Calculated properties

Compound & System & Functional & Remark & Energy relative to AbC AbbA stacking [meV per unit cell] & Distance from the top atomic plane of the lower layer to the bottom atomic plane of the upper layer [Å] & Potential step ΔV (upper minus lower vacuum) [mV] \\
\hline
bilayer of GaSe-type GaInS2 (S-Ga-In-S from the bottom) on SnS2 in AbC CaaC stacking & bottom-up stacking notation, uppercase anions, strained into a commensurate 1×1 cell & r²SCAN+rVV10 & not checked against measurements & 73.15 & 3.803 & -420.5 \\